DFT results

crystal, symmetry, case, theory, remark, result
wurtzite GaN, -, "Pd_{Ga} defect, charge +1, spin 1, about C3v symmetry, nucleus: N with 1 Pd at 1.97 Å and 3 Ga at 2.00 Å, 1.97 Å from the atom with the most spin", r2SCAN on HSE06 geometries, in a test radical the isotropic part was over 25% off the all-electron value, isotropic ¹⁴N hfcc 2.63 MHz; nitrogen-14 anisotropic hyperfine parameter (A∥ − a)/2 -1.46 MHz
wurtzite AlN, P63mc, "W on Al's site, charge -1, spin 2, about Cs symmetry, nucleus: N with 3 Al at 1.83 to 1.86 Å and 1 W at 2.16 Å, 2.16 Å from the atom with the most spin, mean of 2 alike", HSE06 hybrid DFT, sensitive to the k-mesh, isotropic ¹⁴N hfcc 2.99 MHz; nitrogen-14 anisotropic hyperfine parameter (A∥ − a)/2 -0.44 MHz; spin density integrated over the atom's Voronoi cell 0.155 electrons; Ns↑ − Ns↓ in the atom's PAW sphere 0.004 electrons; PAW-sphere p spin population of the atom 0.051 electrons
hexagonal BN, -, "Mg_{B} defect, at the measured lattice, charge +1, spin 1, about C3v symmetry, nucleus: N with 2 B at 1.43 Å and 1 Mg at 1.99 Å, with the most spin, mean of 3 alike", HSE06 hybrid DFT, -, isotropic ¹⁴N hfcc 23.9 MHz; nitrogen-14 anisotropic hyperfine parameter (A∥ − a)/2 14.1 MHz; quadrupolar coupling constant CQ for nitrogen-14 2.92 MHz; quadrupole asymmetry parameter 0.48; spin density integrated over the atom's Voronoi cell 0.544 electrons; Ns↑ − Ns↓ in the atom's PAW sphere 0.024 electrons